At the HSE06 level, Pd on Si's site in alpha-quartz SiO2 (P3221) (net spin 1 μB at charge +1 and 2 μB at charge 0) (remark: the spin is unsure; a lower state was found; such values missed their lab check) shows an emission linewidth at 0 K for electron capture by the +1 charge state of 0.59 eV. At the PBEsol + defect scattering theory level, Hf on Sc's site in Al3Sc (Pm-3m) (remark: not checked against measurements) shows a dρ_0/dc (c → 0) of 1.27 μΩ cm per at.%.